Si at the Σ5 (210)[001] symmetric tilt grain boundary of Rh (fcc) (substitutional at Rh site, 3.1 solute atoms/nm²) was studied in DFT (r2SCAN) (remark: the solute changed the boundary's structure), where its shortest Si-Rh distance equals 2.36 Å, its Bader charge of the Si solute equals 1.01 e and its expansion normal to the boundary, relative to the clean one equals -0.21 Å.